First-principles data

[DFT-PBEsol] α-cristobalite SiO2(101) with 4.9 single silanols per nm², band of the antisymmetric C-H stretch of CH2 bonded to two C (mixed with the antisymmetric C-H stretch of CH3 bonded to C; antisymmetric C-H stretch of CH2 bonded to C and Si; one mode per cell) at the reacting site after the step O-H* + Si(nPr)(OMe)3 → O-Si(nPr)(OMe)2* + MeOH, 1.6 nm² cell (remark: not checked against measurements; the product may have lower forms): IR intensity per cell from the dynamic dipole normal to the surface = 0.6 km/mol